Calculations on the reaction N-H* + MoO2Cl2 → N-MoOCl2(OH)* on (3 NH2 + 1 NH3) per 4 top Al atoms on AlN(0001) (supercell area of 1.00 nm²) with rev-vdW-DF2//r²SCAN+rVV10 (remark: r2SCAN+rVV10 missed its lab check on barriers; a higher saddle may lie on the way; includes a surface proton's move; other bonds change too; the polar slab has an unscreened field) yield an energy barrier with respect to the adsorbed state of 0.39 eV.
With RPBE//r²SCAN+rVV10, we obtain for the etch step (*Si)3SiH + HF(g) + HF(g) → (*Si)3SiF + HF(g) + H2(g) (HF replacing H, with a second HF as the proton's relay) on Si(111) terminated with one H per outermost Si atom (cell area 1.15 nm²) (remark: r2SCAN+rVV10 missed its lab check on barriers) a reaction barrier with respect to the adsorbed reactant of 1.45 eV, an E_TS − E_separated reactants of 1.33 eV and an activation energy of the reverse reaction, measured from the adsorbed products of 2.27 eV.
With HSE06-D3(BJ)//r²SCAN+rVV10 with a ωB97M-V cluster correction, we obtain for the etch step (*GeCl)(*Si)2SiCl + HCl(g) → (*Si)2SiCl2 + *GeHCl (HCl breaking the Si-Ge dimer bond) on dimerized Si0.5Ge0.5(100)-(2×1) with all dimer atoms singly capped by chlorine (target Si bound before the step to Cl at 2.05 Å, Ge at 2.47 Å and two Si neighbours at 2.34 and 2.36 Å, 2.47 Å bond severed, in-plane cell area 1.22 nm²) (remark: r2SCAN+rVV10 missed its lab check on barriers; one random arrangement of the alloy) a reaction barrier measured from the adsorbed initial state of 1.89 eV, an energy of the transition state with respect to the infinitely separated reactants of 1.73 eV, a ΔE‡_rev of 1.89 eV and a largest energy rise from any state to a later one on the reaction profile (overall barrier) of 1.89 eV.
With r²SCAN on r²SCAN+rVV10 geometries, we obtain for the reaction Si-O + HF → Si-F + H-O of one molecule with one Si-O bond in glassy Hf2Si2O5N2 (2-bond average, typical sites) (remark: barely checked against measurements; a learned potential made the glass; probably about 0.2 eV too low, to judge by coupled cluster on molecules; the search is unsure in glasses with a metal; many such bonds gave no path; the molecule may have easier ways to react; at some sites the attacked bond doesn't fully break; at some sites a higher saddle may lie on the way; at some sites it includes the molecule's move from another atom, where it may react more easily) an activation energy relative to the molecule's lowest-energy state next to the bond of 1.31 eV.
With HSE06-D3(BJ)//r²SCAN+rVV10, we obtain for the reaction Mo(MeCp)(CO)2(NO) → Mo(MeCp)(CO)(NO)* + CO (Mo(MeCp)(CO)2(NO) = dicarbonyl(methylcyclopentadienyl)(nitrosyl)molybdenum) on OH- and NH-terminated β-Si3N4(0001) (6.0 OH/nm², 6.0 NH/nm²) (supercell area of 1.50 nm²) (remark: r2SCAN+rVV10 missed its lab check on barriers; a lower path may exist; the slab has a lower form) an energy barrier with respect to the adsorbed state of 1.56 eV and an energy of the transition state with respect to the separated reactants of 0.74 eV.
With r²SCAN+rVV10, we obtain for the reaction Cl* + H2 → H* + HCl on Cu(100), with half a layer of Cl in fourfold hollows (c(2×2)) (supercell area of 1.01 nm²) (remark: this method missed its lab check on barriers) an energy barrier with respect to the adsorbed state of 1.37 eV and an energy of the transition state with respect to the separated reactants of 1.32 eV.
With r²SCAN+rVV10, we obtain for the reaction MoO2Cl2 → MoO2Cl* + Cl* (dissociative adsorption) on adsorbate-free Ir(111) (surface supercell of 1.02 nm²) (remark: this method missed its lab check on barriers; a higher saddle may lie on the way; the saddle covers only a later part of the step) an activation energy relative to the initial point of the path of 0.04 eV, an E_TS − E(separated reactants) of -2.44 eV and a backward reaction barrier of 0.21 eV.
With r²SCAN+rVV10, we obtain for the reaction O-H* + Mo(MeCp)(CO)2(NO) → O-Mo(CO)2(NO)* + MeCpH (Mo(MeCp)(CO)2(NO) = dicarbonyl(methylcyclopentadienyl)(nitrosyl)molybdenum) on Cu2O(100) with 5.6×10¹⁴ cm⁻² bridging OH (copper native oxide model) (supercell area of 1.43 nm²) (remark: this method missed its lab check on barriers) an energy barrier with respect to the adsorbed state of 1.14 eV and an energy of the transition state with respect to the separated reactants of 0.24 eV.